DFT results

adsorbate-free Au (111) facet, Cl atom (in Cl3Ti; bonded to Ti; one of 3 alike) of the adsorbed product of the step TiCl4 → TiCl3* + Cl*, adsorbed at a surface density of 0.86 × 10¹⁴ per cm² by r²SCAN+rVV10 (remark: the real surface's full reconstruction is left out; the product may have lower forms) → bond length d(Cl-Ti) 2.19 Å, height along the surface normal, measured from the adsorbate-free slab's topmost heavy atom 3.2 Å
bare anatase-phase TiO2 (101) substrate, Cl atom (bonded to Ti of the surface) of reacted SiH2Cl2 (split into ClH2Si (on O and Ti) and Cl (on Ti)), adsorbed at a surface density of 0.86 × 10¹⁴ per cm² by r²SCAN+rVV10 (remark: other products may be lower) → bond length between adsorbate Cl and surface Ti 2.32 Å, height along the surface normal, measured from the adsorbate-free slab's topmost heavy atom 1.6 Å